According to HSE06+D3(BJ), neutral $\mathrm{Sn_{i}}$ in TiSnSe$_{2}$Te$_{2}$ [P2/m] (24-atom cell) has an electronic density of states near the Fermi level (within about 0.4 eV) of 0.235 states/eV per atom. According to DFT (r2SCAN), the (311) surface plane of fluorite NpO$_{2}$ (8.0 Å film) (remark: doubtful: the cell isn't fully relaxed) has a net magnetization of 1.0 μ_B/atom. According to DFT (PBEsol), HfZr3SiN2 [C2] has a cell volume per atom of 16 A^3/atom. According to DFT (r2SCAN), the (10$\bar{1}$0) surface plane of Hf$_{2}$Co$_{3}$Al [P6$_{3}$/mmc] (8.7 Å film) (remark: doubtful: the cells may be in different spin or electronic states, so their differences needn't come from the stated change) has a net magnetization of 0.2 μ_B/atom. At the hybrid DFT (HSE06) level, the (110) surface of CuSnSb2 [I-42d] (6.5 Å film) shows a workfunction of 5.0 eV. At the DFT (r2SCAN) level, the (001) surface plane of Ga$_{2}$Al [P4/mmm] (18.4 Å film) (remark: doubtful) shows a workfunction of 4.4 eV. According to hybrid DFT (HSE06), Ru$_{7}$B$_{3}$ [P6$_{3}$mc] has an electronic density of states near the Fermi level (within about 0.4 eV) of 0.609 states/eV per atom. According to rMS-RPBEl, a neutral Se-on-S antisite in TiPt2S2Se4 [P-3m1] (36-atom cell) has an electronic density of states near the Fermi level (within about 0.4 eV) of 0.292 states/eV per atom. At the hybrid DFT (HSE06) level, a neutral B interstitial in Zr7TiN8 [P4/mmm] (32-atom cell, from the pure elements) (remark: doubtful: it includes the strain energy of another functional's geometry) shows an energy of formation of 2.9 eV. According to r²SCAN+rVV10, $\mathrm{Pb_{Tl}}$ (next to 3 S) in Tl$_{3}$SCl [C2/m] (1 in 18) has a ΔE$_{sub}$ of 0.3 eV. At the r²SCAN+SOC level, the (110) surface plane of CuAuSn [F$\bar{4}$3m] (10.7 Å film) shows a calculated bandgap energy of 0.0 eV. At the DFT (r2SCAN) level, the (10-10) surface of Pd4Cu3Al2 [P-3m1] (10.9 Å film) shows a workfunction of 4.5 eV. According to vdW-DF, the (100) surface of K2MnI5 [I4mm] (12.5 Å film) has a net magnetization of 0.5 μ_B/atom. At the DFT (PBEsol) level, the (100) surface of CsNa2CuS2 [I4/mmm] (7.4 Å film) (remark: doubtful: the cells may differ in a second way, such as a distortion that only some of them made, so their differences needn't come from the stated change) shows a valence band maximum below the vacuum level of 3.7 eV. According to rVV10, $\mathrm{Sn_{Se}}$ (site 4 of 4) in NbSe$_{2}$ [P$\bar{6}$m2] (1 in 24) has a unit-cell parameter a of 3.495 Å, a lattice parameter c of 25.56 Å, an average distance from the dopant site to its 3 nearest neighbors of 3.059 Å and a relative change in volume per atom of -0.423 %. According to HISS, the (010) surface plane of Ca$_{4}$AuAgN$_{2}$ [Amm2] (7.0 Å film) has an electron affinity of 3.0 eV.